β-Si₃N₄(0001) slab terminated by 6.0 NH₂ and 6.0 NH per square nanometer of surface, N atom (in C6H18HfN3; bonded to 2 H and Hf; accepting an H bond from N) of the adsorbed product of the step N-Hf(NEtMe)3* + NH3 → N-Hf(NH2)(NEtMe)2* + HNEtMe (earlier: Hf(NEtMe)4 binds at N-H and loses NEtMe as HNEtMe), θ = 0.67 nm⁻² by r2SCAN+rVV10 (remark: the product may have lower forms) => N–H bond length 1.01 Å, N–Hf bond length 2.10 Å, length of the hydrogen bond accepted from nitrogen, measured between H and the acceptor 2.08 Å, z coordinate relative to the highest non-hydrogen atom of the slab without adsorbate 2.2 Å